First-principles data

1. Ga3Al2Sb5 (C2), (100) surface, 19.4 Å film: PBEsol calculated lowest direct band-gap energy E_dir 0.668 eV [expt.: Al0.4Ga0.6Sb (alloy, F-43m): band gap 1.16 eV (300 K, cast ingot, p-type 8.6e17 to 2.8e18 cm-3, optical)]
2. Cs-Li-Tl-Bi compound CsLiTlBi (R3m), (112̄0) face, 7.3 Å thick: HSE12 calculated lowest direct band-gap energy E_dir 1.031 eV